lithium niobite [P63/mmc] by HSE06 => theoretical widest gap in the density of states around EF 2.408 eV, theoretical HOMO-LUMO energy gap ΔEHL 2.408 eV
Sr3MnN3 [Cmcm], cadmium incorporated on the manganese sublattice, 1/4 substitution by HSE06 (remark: doubtful: the result may owe much to the strain of another method's geometry) => theoretical widest gap in the density of states around EF 0.565 eV, theoretical HOMO-LUMO energy gap ΔEHL 0.565 eV
rutile TiO2 [P42/mnm], Sn substituting for Ti, 1 in 8 by r2SCAN+rVV10 => theoretical widest gap in the density of states around EF 2.266 eV, theoretical HOMO-LUMO energy gap ΔEHL 2.266 eV [experiment: undoped TiO2 (rutile, P42/mnm): band gap = 3.05 eV (298 K)]
Ga2Al2AsSb3 [Cm], neutral arsenic on the antimony site (site 5 of 6), supercell size: 48 atoms by HSE06 => theoretical widest gap in the density of states around EF 0.229 eV, theoretical HOMO-LUMO energy gap ΔEHL 0.229 eV